Calculated properties

Mo (molybdenum) in Im-3m, substitutional Al-S pair (both on Mo sites), 108-site supercell, 3.08 Å apart, on lattice sites 2.73 Å apart, sharing no host neighbours by PBEsol on rescaled r2SCAN geometries (remark: the same calculation in r2SCAN missed its lab check on indium's pairs in Cu and Ag; may not be converged with the k-mesh) → pair binding energy (positive when binding is favorable) -0.143 eV
Cl/Si0.5Ge0.5(100)-(2×1) at a coverage of 1 Cl per dimer atom, one impact of a neutral 25 eV Kr atom, incident along the normal, on a line that passes 0.53 Å from Cl 2.0 Å above the top and 1.22 Å from Ge at the top, slab at 0 K, depths below the host's highest atom, negative above it by r2SCAN molecular dynamics (remark: one trajectory, not a mean) → depth z of the projectile 61.5 fs into the simulation -2.75 Å, depth z of the projectile 82.9 fs into the simulation -2.59 Å, depth z of the projectile 187 fs into the simulation -2.51 Å, depth z of the projectile 313 fs into the simulation -2.99 Å, depth z of the projectile 397 fs into the simulation -3.82 Å, depth z of the projectile 523 fs into the simulation -5.70 Å
α-AlF3(01-12) with an added AlF3 monomer, reaction Al(NH2)3* → Al(NH2)3(g) at the added Al atom (originally bonded to 5 F), 1.92 nm² cell by rev-vdW-DF2//r2SCAN+rVV10 (remark: not checked against measurements) → E_des of the etch product 4.56 eV
θ-alumina, N_O–Si_Al, charge +1, spin 1/2, on the Al site with 4 O at a mean 1.77 Å and the O site with 3 Al at a mean 1.79 Å, about C1 symmetry, nucleus: Al with 5 O at 1.87 to 2.00 Å and 1 N at 1.97 Å, 1.97 Å from the atom with the most spin by PBEsol on HSE06 geometries (remark: the isotropic part lacks core polarization) → isotropic hyperfine parameter a for ²⁷Al -20.2 MHz, ²⁷Al anisotropic hyperfine constant b (A∥ = a + 2b) 0.66 MHz
near-interface Ge dangling bond with two Si and one Ge back-bonds at SiO2 on strain-relaxed Si0.25Ge0.75(001), 1.4 Å into the Si0.25Ge0.75 from interface 1, total charge 0, reaction: Ge• + HCl → Ge-Cl + H by r2SCAN+rVV10 (remark: one path at one site in one model; the released atom ends up bonded, not free; not checked against measurements) → initial-state energy on the reaction path, measured from the bare neutral dangling bond and isolated HCl 0.27 eV, ΔETS vs. DB⁰ + HCl(g) 1.17 eV, ΔEFS vs. DB⁰ + HCl(g) 0.10 eV
gaseous SiPhCl3, name: trichloro(phenyl)silane by binary-encounter-Bethe (BEB) theory on G0W0 levels//ωB97X-D3(BJ) (remark: not checked against measurements) → total electron ionization cross section at 10 eV 0.0923 Å², total electron ionization cross section at 12 eV 0.782 Å², total electron ionization cross section at 15 eV 3.71 Å², total electron ionization cross section at 20 eV 9.79 Å², total electron ionization cross section at 30 eV 18.4 Å², total electron ionization cross section at 50 eV 25.1 Å²
gas-phase dissociation SbMe2(NHtBu)⁺ → SbMe(NHtBu)⁺ + CH3 by ωB97M-V//ωB97X-D3(BJ) (remark: not checked against measurements) → E_diss at 0 K 1.40 eV
baddeleyite-type hafnium oxide, W_Hf–O_i, charge -1, spin 1/2, about C1 symmetry, nucleus: O with 1 W at 1.99 Å and 2 Hf at 2.07 to 2.14 Å, 1.99 Å from the atom with the most spin by PBEsol on HSE06 geometries → isotropic hyperfine parameter a for ¹⁷O 2.07 MHz, ¹⁷O dipolar hyperfine coupling T (A∥ = a_iso + 2T) -6.81 MHz, ¹⁷O quadrupole coupling constant -3.01 MHz, integrated spin magnetization in the atom's Voronoi volume 0.052 electrons
intermetallic Ru2Al3 in I4/mmm, Cr in solid solution, rich limits set by the pure elements or spontaneous vacancies, ignoring other compounds by optB86b-vdW on r2SCAN geometries (remark: the same calculation in r2SCAN missed its lab check; this route is in doubt) → Ru-rich equilibrium activation enthalpy of diffusion via V_Ru, with its most stable site as the zero of energy 6.36 eV, equilibrium activation energy for diffusion by the Al vacancy mechanism, relative to its most stable site (Ru-rich limit) 2.43 eV, equilibrium activation energy for diffusion by the Ru vacancy mechanism, relative to its most stable site (Al-rich limit) 3.67 eV, Al-rich equilibrium activation enthalpy of diffusion via V_Al, with its most stable site as the zero of energy 5.31 eV
the gas-phase protolysis MoF6 + CH3CH2OH → Mo(CH3CH2O)F5 + HF by ωB97X-D3(BJ) → r(Mo–F) of the reacting bond in the first reactant 1.82 Å, Mayer bond order of the reacting Mo-F bond in the first reactant 0.97, net charge on the Mo atom in reactant 1 by Hirshfeld partitioning 1.15 e, r(H-O) for the reacting bond of reactant 2 0.96 Å, MBO(H–O) for the reacting bond in the second reactant 0.98
Pca2_1 HfO2:(Al,Gd) with 6.25% Al and 6.25% Gd on the cation sublattice and 3.12% charge-compensating V_O on the O sublattice, stress-free, one quasi-random Hf28Al2Gd2O62 cell by HSE06 hybrid DFT (remark: the polar phase is strongly distorted; the cell is held, and may deform if free) → mean static relative permittivity at constant strain 26.3, εa at fixed strain (static, long axis) 18.9, clamped static relative permittivity along b 28.2, clamped static relative permittivity along the polar axis c 31.9
wurtzite BeO with Mg on 25% of the cation sites, stress-free, one quasi-random Be36Mg12O48 cell, uniform polarization reversal through the layered hexagonal structure by r2SCAN+rVV10 → volume per cation at the transition state 16.73 Å^3, c/a ratio at the transition state 1.634, theoretical energy gap (at the transition state) 5.51 eV
ordered In0.5Al0.5P in P-4m2, point defect Ni_In by HSE06 hybrid DFT (remark: this method missed its lab check on levels) → FWHM at 300 K of the luminescence from electron capture by a centre of charge 0 0.27 eV
α-cristobalite SiO2(101) with 4.9 single silanols per nm², band of the Si-O stretch of OH bonded to Si (mixed with the bend of OH bonded to Si; motion of the slab's own bonds; 6 modes per cell) at the reacting site before the step Ru(chd)(CO)3 → Ru(chd)(CO)2* + CO (chd = 1,3-cyclohexadiene), 1.6 nm² cell by DFT (PBEsol) → bond length averaged over the stretching bonds 1.641 Å
amorphous In-Zn oxide (In:Zn = 1:1), In atom (bonded to 4 O and 2 H; to 6 O without the defect; 1.86 Å from the defect) at an O vacancy holding two H (charge 0; as two H on metals; the missing O was bonded to 3 In and 1 Zn; nearest metals Zn at 1.9 Å, In at 2.1 Å, In at 2.2 Å, In at 2.8 Å and In at 3.0 Å) by LAK on r2SCAN geometries (remark: such values missed their lab check, which had only other elements; a learned potential made the glass) → ¹¹⁵In quadrupolar coupling constant C_Q 222 MHz
monoclinic (P21/c) ZrO2 where La occupies 3.12% of the cation sites and H occupies 1.56% of the anion sites, stress-free, one quasi-random Zr31LaO63H cell by r2SCAN+rVV10 → CN_eff(H) 2.9, mean bond length around H 2.091 Å